Sc3CoAl3Ge2 (No. 189), +0.5% biaxial strain parallel to (10-10) by r²SCAN -> density of states within about 0.2 eV of the Fermi level 0.296 states/eV per atom, energy relative to the unstrained cell 0.647 meV/atom, mean in-plane stress, positive in tension 1.198 GPa
Cs3RbAu2P2 (Pm), -3% biaxial strain in the (001) plane by r²SCAN-L -> volume 33 Å³/atom